Within LDA, Ga3NiSr (space group I4mm, #107) is found to have a formation enthalpy of -0.49 eV/atom.